{"compound": "Ti2CN", "space_group": "Amm2", "system": "neutral N vacancy (V_N) (site 2 of 3), 24-atom cell", "method": "GGA-PBEsol", "mean outward displacement of first-shell atoms from the defect site [Å]": 0.082, "largest displacement magnitude among host-lattice atoms [Å]": 0.093}
{"compound": "ordered Mg0.5Zn0.5I2", "space_group": "P2/m", "system": "two-dimensional crystal, 1 layer", "method": "PBE+D3(BJ)", "electron affinity χ [eV]": 4.13}
{"compound": "NiCuAl2", "space_group": "P4/mmm", "system": "(110) surface plane, 8.2 Å film", "method": "r²SCAN", "remark": "doubtful: it includes the strain energy of another functional's geometry", "E_surf [J m⁻²]": 1.45}
{"compound": "rhombohedral Sb", "space_group": "R-3m", "system": "(0001) surface, 11.0 Å film", "method": "PW91", "electron work function [eV]": 4.46, "measured": "Sb (R-3m): work function = 4.7 eV"}
{"compound": "MgHgS2", "space_group": "R3m", "system": "Al substituting for Hg, under +1.5% of biaxial strain in the (0001) plane ({111} on the underlying cubic axes), 1 in 7", "method": "GGA-PBEsol", "cell length a [Å]": 4.158, "c [Å]": 19.34, "average nearest-neighbor distance at the 4-coordinate dopant site [Å]": 2.285, "lattice volume change on a per-atom basis [%]": -0.804}
{"compound": "BiSbSe3", "system": "neutral Bi vacancy in a sheet, 20-atom cell", "method": "GGA-PBE", "remark": "doubtful: the moment doesn't fit the electron count, so bands are partly filled on this k-mesh", "net spin magnetisation per cell [Bohr magnetons]": 0.777, "max. atomic spin moment ms [Bohr magnetons]": 0.101}
{"compound": "Cu2CdSiSe4", "space_group": "I-4", "method": "GGA-PBEsol", "cell length a [Å]": 5.608, "c [Å]": 11.24}
{"compound": "MnFePdNi5", "space_group": "Amm2", "method": "GGA-PBEsol", "DOS within ~0.4 eV of EF [states/eV per atom]": 0.822, "spin polarisation near the Fermi level [%]": -29.00, "max. atomic spin moment ms [Bohr magnetons]": 3.371}
{"compound": "TaGa2Al", "system": "(100)-cut slab, about 8 Å thick, with Sn for the outermost Al", "method": "GGA-PBEsol", "electron work function [eV]": 4.36}
{"compound": "ordered SnSe1.25S0.75", "system": "two-dimensional crystal", "method": "GGA-PBE", "remark": "doubtful: the cell and its end members may not have kept one structure", "mixing energy relative to isostructural SnSe2 and SnS2 sheets [meV/atom]": 5.867}
{"compound": "SrPd2Ge2", "space_group": "I4/mmm", "system": "neutral Ge vacancy (V_Ge), 25-atom cell", "method": "LAK", "DOS within ~0.4 eV of EF [states/eV per atom]": 0.487}
{"compound": "ordered NbMo0.5W1.5", "space_group": "P3m1", "method": "GGA-PBE", "V/N [Å3/atom]": 16.6}
{"compound": "ordered Sn0.25Si0.25Ge0.5", "space_group": "R3m", "system": "(11-20) surface plane, 8.3 Å film, hydrogen-capped", "method": "GGA-PBE", "film thickness t between the outermost non-hydrogen atom centers [Å]": 6.490, "minimum pair distance r_min (H atoms omitted) [Å]": 2.420}
{"compound": "MgMnZn2Cl8", "system": "Cu replacing Zn (Cu_Zn) in a sheet, 1 in 6", "method": "GGA-PBE", "electron work function [eV]": 6.36}
{"compound": "B2 LaZn", "method": "revPBE", "calculated VBM–CBM gap [eV]": 0.00, "measured": "band gap = 0 eV (B2, a metal, no gap)"}
{"compound": "rhombohedral BiFeO3", "space_group": "R3c", "method": "HSE", "calculated largest gap near EF [eV]": 3.332, "calculated energy gap between occupied and unoccupied states [eV]": 3.332, "max. atomic spin moment ms [Bohr magnetons]": 4.127, "measured": "ordered moment = 3.7 μB (perovskite, for Fe, neutron diffraction)"}